According to GGA-PBEsol, S in an interstitial position in indium gallium zinc oxide [P2/m] (ordered cation arrangement, most stable configuration along its hopping path) (remark: a rival form or path lies close; not checked against measurements) has an algebraically smallest eigenvalue of P_ij, the elastic dipole tensor, in the 0 charge state (positive if the crystal expands) of 16.9 eV, a second-largest principal component of the elastic dipole tensor for charge state 0 (positive if the defect expands the lattice) of 18.2 eV and a highest principal component of the elastic dipole tensor, P_max (charge state 0, positive for expansion of the host) of 31.7 eV.
At the ωB97M-V/C-PCM//B3LYP-D4 level, the aqueous cleavage of the Si-H bond of SiH-H on an edge of a ten-atom cage cut from silicon and capped with H, as on a (100) face (a cluster model of silicon) by HF2⁻ (1 M etchant, 3 more waters treated explicitly, associative channel) (remark: this method missed its lab check; a structure keeps a stray imaginary mode; the vibrations don't confirm a saddle) shows a Gibbs free energy change at 25 °C from the separated reactants to transition state 1 (Si-F bond-forming step) of 103.8 kJ/mol.
According to HSE06 on r2SCAN geometries, 4H-SiC (P63mc) doped with indium to 3.0×10²¹ cm⁻³ (6.25% of the carbon sites) (r2SCAN cell dimensions of the dopant-free crystal, periodic neutral dopants, h site 4-fold coordinated by Si, local point group 3m, spin-orbit effects excluded) (remark: not checked against measurements; another form is close in energy, and other methods may prefer it) has a calculated mean energy of the third-lowest majority-spin impurity band in the gap (above the valence band edge) of 2.66 eV, a calculated bottom of the third-lowest majority-spin impurity band in the gap (above the valence band edge) of 2.30 eV, a calculated top of the third-lowest majority-spin impurity band in the gap (above the valence band edge) of 3.63 eV, a filling of the third-lowest majority-spin impurity band in the gap of 78 %, a share on In of the third-lowest majority-spin impurity band in the gap of 31 % and a share on In's neighbors of the third-lowest majority-spin impurity band in the gap of 26 %.
At the TASK on r2SCAN geometries level, InP (space group F-43m) doped with Ge to 1.2×10²¹ cm⁻³ (6.25% substitution of P) (periodic doping, neutral charge state, lattice vectors held at pristine r2SCAN+rVV10 values, SOC off) (remark: not checked against measurements) shows a spectral weight retained by the unfolded band at E_F of 62 %, a fraction of the band's weight on germanium at the Fermi surface of 17 % and a fraction of the band on the replaced host atom prior to doping, at the Fermi surface of 4.6 %.
At the LAK on r2SCAN geometries level, an In atom (bonded to 6 O at 2.17 to 2.59 Å) in amorphous In-Ga-Zn-O (In:Ga:Zn = 2:1:1) (defect-free, melt-quenched sample 7) (remark: such values missed their lab check, which had only other elements; a learned potential made the glass) shows a C_Q(¹¹⁵In) of 163 MHz.
At the optB88-vdW//r2SCAN+rVV10 level, the reaction SiMe3(NMe2) → SiMe3* + NMe2* (SiMe3(NMe2) = (dimethylamino)trimethylsilane) on bare TiC(100) (1.21 nm² cell) (remark: not checked against measurements) shows a reaction energy from the separated reactants to the adsorbed products, with the surface annealed of -0.94 eV.
According to PBE0-D3(BJ)//ωB97X-D3(BJ), the gas-phase dissociative electron attachment e⁻ + W(iPr)F5 → W(iPr)F4⁻ + F (remark: not checked against measurements) has a thermochemical threshold E_th(0 K) of 2.42 eV.
According to ωB97M-V//ωB97X-D3(BJ), the gas-phase reaction e + SiHBrI → SiHBr + I⁺ + 2e (remark: not checked against measurements) has a thermochemical threshold E_th(0 K) of 12.03 eV.
According to HSE, a Zr-on-C substitution in 3C-carborundum [F4̄3m] (remark: a charge may not be stable) has a maximum stable charge state, q_max of 4 e.
According to r2SCAN on HSE06 geometries, the As–vacancy pair in carbon [Fd3̄m] (charge +1, spin 1, about D3d symmetry, nucleus: C with 4 C at 1.53 to 1.55 Å, 2.44 Å from the atom with the most spin, mean of 12 alike) has a site spin magnetisation (Voronoi-cell integration) of 0.019 electrons.
According to r2SCAN+rVV10, w-Al₀.₆₇Sc₀.₃₃N with 18.8% Ti and 6.25% compensating vacancies on the cation sublattice (fully relaxed, single Al₂₀Sc₁₆Ti₉N₄₈ SQS) (remark: this method missed its lab check) has an ε_xx^∞ (x ⊥ c) of 6.06 and an optical dielectric constant along the c-axis of 6.79.
At the binary-encounter-Bethe (BEB) theory on Hartree-Fock orbitals with an ωB97M-V threshold level, gaseous InCl2(OCH2CF3) (name: dichloro(2,2,2-trifluoroethoxo)indium) (remark: not checked against measurements) shows a maximum total electron-impact ionization cross section of 16.7 Å² and an E(σ_max) for electron-impact ionization of 92 eV.
At the r2SCAN on r2SCAN+rVV10 geometries level, a surface Ru atom (bonded to H and 9 Ru; 1.2 Å below the adsorbate-free surface's top heavy atom; one of 2 alike) beside intact adsorbed 3-hexyne on Ru(0001), with a quarter layer of O in hcp hollows (2×2) (coverage 0.99 per nm²) shows a Bader charge on Ru in the ground state of 0.05 e and a Bader charge of Ru with the core hole (hole charge included) of -0.23 e.
According to r²SCAN, a Ga atom (bonded to 4 O; 2.53 Å from the defect) at an O vacancy holding one H (charge -1; as H on metal; the missing O was bonded to 3 In; nearest metals In at 1.5 Å, In at 2.2 Å, Ga at 2.5 Å, In at 2.7 Å and In at 3.5 Å) in amorphous In-Ga-Zn-O (In:Ga:Zn = 3:1:2) (remark: not checked against measurements; a learned potential made the glass; it may ionize in a larger cell; metals trap two of the electrons, and in HSE06 such forms are almost never as stable as charge +1; includes a lasting rearrangement of the glass; without the cell's charged background, about 0.2 eV higher per unit of positive charge; with the core hole its sign may differ) has a Ga 1s binding energy shift without final-state effects, relative to the Ga average in the defect-free film of 0.44 eV and a ΔE_B(Ga 1s, initial state) with respect to the same site in the defect-free cell of 0.49 eV.
At the HSE level, N_O in W(001)/o-Hf₀.₅Zr₀.₅O₂/W(001) (1.9 Å from the outermost atomic plane of the electrode at interface 1, coordinated by 2 Hf and 1 W, 7.5×10¹³ cm⁻²) (remark: one site in one model; only its sign was checked against measurements) shows a change in electron barrier height, ΔΦ_B,n (positive = higher EWF) of 0.07 eV.
At the RPBE//r2SCAN+rVV10 level, the etch step (*Ge)3GeCl + HF(g) → (*Ge)2GeClF + *GeH (HF breaking the Ge-Ge back bond) on Ge(111), with one Cl on each top Ge atom (1.25 nm² cell) (remark: not checked against measurements) shows a pre-reaction adsorption energy (negative = favorable) of 0.02 eV and a ΔE_rxn from isolated reactants to product of 1.50 eV.
According to PBE0-D3(BJ)//ωB97X-D3(BJ), the gas-phase dissociative ionization e⁻ + Ru(allyl)I(CO) → Ru(allyl)I + CO⁺ + 2 e⁻ (remark: not checked against measurements) has a thermochemical threshold E_th(0 K) of 16.12 eV.
At the DFT-LDA level, rock salt-type AlN:Cr (33.3% of cations) (fully relaxed, single Al₃₂Cr₁₆N₄₈ SQS) (remark: not checked against measurements; an electronic state is unsure) shows an a lattice parameter of 4.023 Å.
According to r²SCAN, W on Hf's site in HfZrO4 [Pc] (net spin 2 μB at charge -2 and 1 μB at charge -3) (remark: one charge is never the lowest (negative U); this method missed its lab check) has a (2-/3-) charge transition level above the VBM of 4.13 eV and a (2-/3-) charge transition level below the CBM of 0.34 eV.
At the GGA-PBEsol level, the (112̄0)-plane 180° domain wall of wz-InN (armchair inversion domain boundary, +2% biaxial strain perpendicular to the c axis) (remark: not checked against measurements; one structure has almost no gap) shows a domain wall energy density of 209.8 mJ/m² and a Peierls barrier of the domain wall per unit area of 158.6 mJ/m².
According to ωB97M(2)//PBE0-D3(BJ), the gas-phase reaction WO(OtBu)4 → WO(OtBu)3 + OtBu (remark: not checked against measurements) has a bond strength as the dissociation enthalpy at T = 298 K of 362.0 kJ/mol.
According to B2GP-PLYP-D3(BJ)//ωB97X-D3(BJ), the gas-phase dissociative electron attachment e⁻ + Ni(iPr-amd) → Ni⁻ + iPr-amd (iPr-amd: N,N'-diisopropylacetamidinato) (remark: not checked against measurements) has a thermochemical threshold E_th(0 K) of 2.45 eV.
At the PBE0-D3(BJ)//ωB97X-D3(BJ) level, the gas-phase dissociation BrO2 → BrO + O (remark: not checked against measurements) shows a D_0 of 2.05 eV.
According to r2SCAN+rVV10, the reaction B-O + H2 → B-H + H-O of one molecule with one B-O bond in B/P co-doped amorphous silica (3 B and 2 P per 14 Si, Si₂₈B₆P₄O₇₅ supercell) (lowest identified by screening such bonds) (remark: this method missed its lab check on reaction energies; the glass is a bond-switching model) has an energy change on reaction, starting from the free gas and the gas-free glass (negative when favoured) of 0.38 eV.